Computed values

According to SevenNet-l3i5 (machine-learned potential), cubic IrMn₂Si [F4̄3m, No. 216] has a Voigt–Reuss–Hill shear modulus of 15.11 GPa, a VRH-averaged elastic modulus E of 44.35 GPa, an elastic modulus C11 of 241.8 GPa, an elastic modulus C12 of 225.3 GPa, an elastic modulus C44 of 22.60 GPa and a Voigt-Reuss-Hill Poisson ratio ν_VRH of 0.468.
According to PET-MAD-S 1.6 (machine-learned potential), monoclinic Pd₄Sr₃Y [Cm, No. 8] has a Voigt–Reuss–Hill shear modulus of 18.84 GPa, a VRH-averaged elastic modulus E of 50.18 GPa, a highest phonon frequency at q = 0 for the cell used in the calculation of 154.3 cm-1, a mixing enthalpy with respect to Cmcm YPd and Cmcm SrPd of 31.35 meV atom⁻¹, a Voigt-Reuss-Hill Poisson ratio ν_VRH of 0.332 and a longitudinal acoustic velocity (polycrystalline average) of 3.454 km s⁻¹.
At the MACE-MPA-0 (machine-learned potential) level, monoclinic AsP₂Sb₃Sc₆ [C2/m, No. 12] shows a Voigt–Reuss–Hill shear modulus of 43.92 GPa, a VRH-averaged elastic modulus E of 110.5 GPa, a highest phonon frequency at q = 0 for the cell used in the calculation of 296.0 cm-1, a mixing enthalpy with respect to R3̄m Sc₂AsSb and R3̄m Sc₂PSb of 3.300 meV atom⁻¹, a Voigt-Reuss-Hill Poisson ratio ν_VRH of 0.258 and a longitudinal acoustic velocity (polycrystalline average) of 5.293 km s⁻¹.
According to PET-OMAD-S (machine-learned potential), tetragonal GeSe₄Zn₂ [I4̄2d, No. 122] has a Voigt–Reuss–Hill shear modulus of 18.00 GPa, a VRH-averaged elastic modulus E of 46.27 GPa, an elastic modulus C11 of 42.29 GPa, an elastic modulus C12 of 33.17 GPa, an elastic modulus C13 of 28.87 GPa and an elastic modulus C33 of 58.59 GPa.
According to PBEsol, hexagonal Ag₃As₂Ca₃P [P6̄2m, No. 189] has a Voigt–Reuss–Hill shear modulus of 43.82 GPa, a VRH-averaged elastic modulus E of 109.3 GPa, an elastic modulus C11 of 128.3 GPa, an elastic modulus C12 of 43.55 GPa, an elastic modulus C13 of 44.60 GPa and an elastic modulus C33 of 128.0 GPa.
At the MACE-MPA-0 (machine-learned potential) level, tetragonal CuLa₄Zn [P4/mmm, No. 123] shows a Voigt–Reuss–Hill shear modulus of 15.30 GPa, a VRH-averaged elastic modulus E of 39.79 GPa, an elastic modulus C11 of 53.62 GPa, an elastic modulus C12 of 27.49 GPa, an elastic modulus C13 of 24.43 GPa and an elastic modulus C33 of 42.15 GPa.
At the SevenNet-l3i5 (machine-learned potential) level, Hf4Zr8Ag3Au [I4/mmm] shows a Voigt–Reuss–Hill shear modulus of 27.62 GPa, a VRH-averaged elastic modulus E of 75.97 GPa, a highest phonon frequency at q = 0 for the cell used in the calculation of 170.1 cm-1, a mixing enthalpy with respect to P4/mmm HfZr₂Ag and P4/mmm HfZr₂Au of 3.570 meV atom⁻¹, a Voigt-Reuss-Hill Poisson ratio ν_VRH of 0.375 and a longitudinal acoustic velocity (polycrystalline average) of 3.828 km s⁻¹.
At the PET-OMat-S (machine-learned potential) level, orthorhombic Mo₈Ta₃W [Immm, No. 71] shows a Voigt–Reuss–Hill shear modulus of 104.1 GPa, a VRH-averaged elastic modulus E of 273.3 GPa, a Voigt-Reuss-Hill Poisson ratio ν_VRH of 0.313, a longitudinal acoustic velocity (polycrystalline average) of 5.499 km s⁻¹, a speed of sound (shear waves, polycrystal) of 2.868 km s⁻¹ and a θD^el of 376.5 K.
At the PET-OMAD-S (machine-learned potential) level, rhombohedral Bi₃In₃Se₈ [R3̄m, No. 166] shows a Voigt–Reuss–Hill shear modulus of 10.91 GPa, a VRH-averaged elastic modulus E of 30.41 GPa, an elastic modulus C11 of 67.02 GPa, an elastic modulus C12 of 43.11 GPa, an elastic modulus C13 of 39.90 GPa and an elastic modulus C33 of 53.44 GPa.
According to MACE-MPA-0 (machine-learned potential), CaRhNiSi2 [I-4m2] has a Voigt–Reuss–Hill shear modulus of 48.75 GPa, a VRH-averaged elastic modulus E of 124.7 GPa, an elastic modulus C11 of 156.0 GPa, an elastic modulus C12 of 55.12 GPa, an elastic modulus C13 of 68.75 GPa and an elastic modulus C33 of 147.8 GPa.
According to PET-OMat-S (machine-learned potential), orthorhombic Ni₂Si₂TaTi [Amm2, No. 38] has a Voigt–Reuss–Hill shear modulus of 47.47 GPa, a VRH-averaged elastic modulus E of 129.8 GPa, a Voigt-Reuss-Hill Poisson ratio ν_VRH of 0.367, a longitudinal acoustic velocity (polycrystalline average) of 5.276 km s⁻¹, a speed of sound (shear waves, polycrystal) of 2.417 km s⁻¹ and a θD^el of 338.9 K.
At the PBEsol level, monoclinic CdHgSe₃Zn [Cm, No. 8] shows a Voigt–Reuss–Hill shear modulus of 18.26 GPa, a VRH-averaged elastic modulus E of 49.37 GPa, a Voigt-Reuss-Hill Poisson ratio ν_VRH of 0.352, a longitudinal acoustic velocity (polycrystalline average) of 3.508 km s⁻¹, a speed of sound (shear waves, polycrystal) of 1.678 km s⁻¹ and a θD^el of 189.0 K.
At the SevenNet-l3i5 (machine-learned potential) level, AgAuCu2F12 [C2] shows a Voigt–Reuss–Hill shear modulus of 18.45 GPa, a VRH-averaged elastic modulus E of 48.78 GPa, a highest phonon frequency at q = 0 for the cell used in the calculation of 482.9 cm-1, a mixing enthalpy with respect to P312 AgCuF₆ and P312 AuCuF₆ of -9.860 meV atom⁻¹, a Voigt-Reuss-Hill Poisson ratio ν_VRH of 0.322 and a longitudinal acoustic velocity (polycrystalline average) of 3.645 km s⁻¹.
At the LDA level, orthorhombic CdHg₂Te₃ [Cmc2₁, No. 36] shows a Voigt–Reuss–Hill shear modulus of 12.69 GPa, a VRH-averaged elastic modulus E of 34.91 GPa, a highest phonon frequency at q = 0 for the cell used in the calculation of 162.2 cm-1, a Voigt-Reuss-Hill Poisson ratio ν_VRH of 0.376, a longitudinal acoustic velocity (polycrystalline average) of 2.965 km s⁻¹ and a speed of sound (shear waves, polycrystal) of 1.321 km s⁻¹.
At the rVV10 level, monoclinic Cl₄LiTl [C2/m, No. 12] shows a Voigt–Reuss–Hill shear modulus of 9.59 GPa, a VRH-averaged elastic modulus E of 24.86 GPa and a Voigt-Reuss-Hill Poisson ratio ν_VRH of 0.296.
According to PET-OMAD-S (machine-learned potential), Sr4Al5Ga [Amm2] has a Voigt–Reuss–Hill shear modulus of 21.81 GPa, a VRH-averaged elastic modulus E of 53.46 GPa, a highest phonon frequency at q = 0 for the cell used in the calculation of 324.0 cm-1, a Voigt-Reuss-Hill Poisson ratio ν_VRH of 0.226, a longitudinal acoustic velocity (polycrystalline average) of 4.366 km s⁻¹ and a speed of sound (shear waves, polycrystal) of 2.599 km s⁻¹.
At the r2SCAN level, monoclinic AlAsGa₂S₃ [Cm, No. 8] shows a Voigt–Reuss–Hill shear modulus of 28.28 GPa, a VRH-averaged elastic modulus E of 70.20 GPa, a Voigt-Reuss-Hill Poisson ratio ν_VRH of 0.241, a longitudinal acoustic velocity (polycrystalline average) of 4.823 km s⁻¹, a speed of sound (shear waves, polycrystal) of 2.817 km s⁻¹ and a θD^el of 329.7 K.
At the SevenNet-0 (machine-learned potential) level, rhombohedral BLa₂Pd₆ [R3̄m, No. 166] (remark: doubtful: it relaxed to a cell whose proportions differ from the given one's by over 8%) shows a Voigt–Reuss–Hill shear modulus of 23.58 GPa, a VRH-averaged elastic modulus E of 66.82 GPa, an elastic modulus C11 of 177.6 GPa, an elastic modulus C12 of 112.2 GPa, an elastic modulus C44 of 18.91 GPa and a Voigt-Reuss-Hill Poisson ratio ν_VRH of 0.417.
At the GAM level, cubic ordered In₀.₂₅Ga₀.₇₅Se [Pm3̄m, No. 221] (remark: doubtful) shows a Voigt–Reuss–Hill shear modulus of 7.53 GPa, a VRH-averaged elastic modulus E of 21.21 GPa, a mixing enthalpy with respect to Fm3̄m InSe and Fm3̄m GaSe of 6.759 meV atom⁻¹ and a Voigt-Reuss-Hill Poisson ratio ν_VRH of 0.408.
According to EAM (force field), triclinic Mo₂Ta₃W₂ [P1̄, No. 2] has a Voigt–Reuss–Hill shear modulus of 103.8 GPa, a VRH-averaged elastic modulus E of 272.7 GPa, a Voigt-Reuss-Hill Poisson ratio ν_VRH of 0.314, a longitudinal acoustic velocity (polycrystalline average) of 4.931 km s⁻¹, a speed of sound (shear waves, polycrystal) of 2.567 km s⁻¹ and a θD^el of 335.2 K.
According to PET-MAD-S 1.6 (machine-learned potential), CsRbPdS2 [Imm2] has a Voigt–Reuss–Hill shear modulus of 14.58 GPa, a VRH-averaged elastic modulus E of 38.34 GPa, a Voigt-Reuss-Hill Poisson ratio ν_VRH of 0.315, a longitudinal acoustic velocity (polycrystalline average) of 3.412 km s⁻¹, a speed of sound (shear waves, polycrystal) of 1.773 km s⁻¹ and a θD^el of 194.9 K.
At the PET-OMat-S (machine-learned potential) level, Ag7In2Sn [Cm] shows a Voigt–Reuss–Hill shear modulus of 13.21 GPa, a VRH-averaged elastic modulus E of 37.25 GPa, a highest phonon frequency at q = 0 for the cell used in the calculation of 131.6 cm-1, a mixing enthalpy with respect to C2/m Ag₇Sn₃ and C2/m Ag₇In₃ of 1.358 meV atom⁻¹, a Voigt-Reuss-Hill Poisson ratio ν_VRH of 0.409 and a longitudinal acoustic velocity (polycrystalline average) of 3.037 km s⁻¹.
According to MACE-MPA-0 (machine-learned potential), Ti12CO3N2 [Cmm2] (remark: doubtful: the cell is unstable against strain in DFT) has a Voigt–Reuss–Hill shear modulus of 79.51 GPa, a VRH-averaged elastic modulus E of 209.4 GPa, a Voigt-Reuss-Hill Poisson ratio ν_VRH of 0.317, a longitudinal acoustic velocity (polycrystalline average) of 7.768 km s⁻¹, a speed of sound (shear waves, polycrystal) of 4.021 km s⁻¹ and a θD^el of 578.5 K.
At the MACE-MPA-0 (machine-learned potential) level, BaSr2La4O9 [R3] shows a Voigt–Reuss–Hill shear modulus of 21.90 GPa, a VRH-averaged elastic modulus E of 60.47 GPa, an elastic modulus C11 of 140.4 GPa, an elastic modulus C12 of 76.37 GPa, an elastic modulus C13 of 45.37 GPa and an elastic modulus C33 of 146.3 GPa.